Computed values

Formula & Symmetry & Method & Remark & Result \\
\hline
ErBi$_{2}$O$_{4}$Cl & P4/mmm & DFT-PBE & 4f levels left out & calculated smallest direct band-gap energy E$_g$,dir 1.69 eV \\
LiGeBr3 & R3c & r²SCAN+rVV10 & - & magnetic moment per atom 0.00 Bohr magnetons per atom \\
Mg4Ni3O8 & I4/mmm & r²SCAN+U & - & formation energy per atom -2.15 eV atom⁻¹ \\
FeBiBa$_2$O$_6$ & #225 & r²SCAN+U & - & crystallographic density D$_x$ 7.47 g cm⁻³; E$_{compound}$ − E$_{competing}$ phases -26 meV per atom \\
Na2CuN & C2/c & DFT-HSE06 & - & magnetic moment per atom 0.00 Bohr magnetons per atom \\
VLiI$_3$ & #161 & r²SCAN+rVV10 & - & magnetic moment per atom 0.60 Bohr magnetons per atom \\
Ti$_2$CuKS$_4$ & #166 & DFT-r2SCAN & the magnetic order is undecided & largest atom-resolved magnetic moment 0.70 μ_B; saturation magnetisation μ_0M_s 0.15 T; absolute spin polarisation at the Fermi level 63 %; FM stabilisation energy against the most favourable competing order -1 meV per magnetic atom \\
Cr$_2$MoC$_2$ & #63 & DFT-r2SCAN & - & volume per atom 10.3 Å³ per atom \\
magnesium fluosilicate (MgSiF$_6$) & #148 & G0W0 from r²SCAN & - & calculated difference between the direct and fundamental G0W0 band gaps without excitonic effects 0.00 eV \\
Tm3Sc4S8 & P4/mmm & DFT-PBE & - & crystallographic density D$_x$ 5.23 g cm⁻³; E$_{compound}$ − E$_{competing}$ phases 58 meV per atom; DOS at the Fermi level 0.39 per eV per atom \\
NiNbB$_2$ & #62 & DFT-r2SCAN & - & crystallographic density D$_x$ 7.48 g cm⁻³; cohesive energy 6.53 eV atom⁻¹; DOS at the Fermi level 0.43 per eV per atom \\
Tl$_7$O$_2$F$_3$ & #8 & DFT-HSE06 & - & calculated E$_g$ 1.42 eV \\